DFT results

Formula  Space group  Functional  Remark  Total magnetic moment per atom [μB per atom]
BaSrSb₃  Pnna, #52  r2SCAN+rVV10  -  0.0
1T-platinum disulfide  -  r2SCANh  -  0.0
palladium(II) selenide (PdSe)  P4₂/m, #84  r2SCANh  -  0.0
CaV3O7  Pnma  r2SCAN+U  the magnetic order is undecided  0.0